Computed values

compound & case & theory & remark & peak cross-section of the O K-edge absorption (1st of 3 peaks) [Mb] & peak cross-section of the O K-edge absorption (2nd of 3 peaks) [Mb] & peak cross-section of the O K-edge absorption (3rd of 3 peaks) [Mb] \\
\hline
non-crystalline InGaZnO$_4$ & O atom (neighbours Ga at 1.83 Å (which has 4 O), Zn at 2.00 Å (4 O), In at 2.05 Å (4 O)), defect-free melt-quenched model 7, after rearrangement to a lower-energy configuration, 1 eV broadening, energies calibrated against the measured peak of ZnO & LAK with a full core hole on r²SCAN geometries & not checked against measurements; a learned potential made the glass & 0.95 & 0.99 & 0.39 \\